r2SCAN molecular dynamics predicts that a recoiling O atom in SiO2 (α-quartz structure, bonded to 2 Si, 180-atom cell at 0 K, kicked along [0.45 0.55 -1 -0.62], 48° from pointing at a bonded neighbour, on a line that passes 0.6 Å from the O atom 4.5 Å ahead, one trajectory after a recoil of 22.6 eV) has a PKA kinetic energy at t = 311.69 fs of 0.12 eV.